Simulation summary

We ran HSE on Ag1 As2 In3 S2 (P-4m2) (at 4.5 GPa) and found that its ΔV/V_0 is -6.573 %.
When Al2 As1 Ga1 P2 (P3m1) (at 1 GPa) is calculated with r²SCAN, the ΔV/V_0 is -1.157 %.
When Cd1 P4 S1 Tl4 (R3m) (at 1 GPa) is calculated with r²SCAN, the ΔV/V_0 is -1.726 %.
We ran r²SCAN on Al5 As3 P2 (I-4m2) (at 1.5 GPa) and found that its ΔV/V_0 is -1.757 %.
When Ag1 F6 K1 (R-3m) (at 6 GPa) is calculated with r²SCAN, the ΔV/V_0 is -14.41 %.
We ran r²SCAN on wurtzite BAs (P6_3mc) (at 8 GPa) and found that its ΔV/V_0 is -4.941 %.
We ran r²SCAN on Al1 As1 In2 P2 (I-4m2) (at 3 GPa) and found that its ΔV/V_0 is -3.777 %.
When F6 Ni1 Sr1 (R-3m) (at 16 GPa) is calculated with HSE, the ΔV/V_0 is -15.57 %.
We ran HSE on Al3NP2 (P3m1) (at 20 GPa) and found that its ΔV/V_0 is -13.27 %.
We ran r²SCAN on RbMgSb (P4/nmm) (at 1 GPa) and found that its ΔV/V_0 is -3.902 %.
We ran HSE on BiAlO3 (P4mm) (at 10 GPa) and found that its ΔV/V_0 is -11.95 %.
We ran r²SCAN on Ca1 O6 Sc2 Zr1 (R3) (at 7.5 GPa) and found that its ΔV/V_0 is -4.260 %.
When Al5AsSb4 (R3m) (at 1 GPa) is calculated with r²SCAN, the ΔV/V_0 is -1.634 %.
We ran GGA-PBEsol on Ba1 Ge1 Mn1 (P4/nmm) (at 3 GPa) and found that its ΔV/V_0 is -19.45 %.
We ran r²SCAN on As1 B2 N1 (P-4m2) (at 2 GPa) and found that its ΔV/V_0 is -0.958 %.
When Sc2InN3 (I4/mmm) (at 20 GPa) is calculated with r²SCAN, the ΔV/V_0 is -7.966 %.
When Au4 Hf1 Mn1 (P4/mmm) (at 16 GPa) is calculated with r²SCAN, the ΔV/V_0 is -8.260 %.
We ran r²SCAN on C38-type MnAlGe (at 20 GPa) and found that its ΔV/V_0 is -12.00 %.
When CaZn3SeTe3 (R3m) (at 6 GPa) is calculated with r²SCAN, the ΔV/V_0 is -10.16 %.
We ran r²SCAN on Ni1 Ru1 Sc2 (P4/mmm) (at 20 GPa) and found that its ΔV/V_0 is -11.19 %.
When As1 At3 (R-3) (at 3 GPa) is calculated with HSE06+D3, the ΔV/V_0 is -19.12 %.
We ran HSE06+D3 on BCl (P42/nmc) (at 1 GPa) and found that its ΔV/V_0 is -12.10 %.
When ZrNi6Al (P4/mmm) (at 4 GPa) is calculated with r²SCAN, the ΔV/V_0 is -1.947 %.
We ran r²SCAN on As1 Ga1 In2 Sb2 (P-4m2) (at 6 GPa) and found that its ΔV/V_0 is -9.121 %.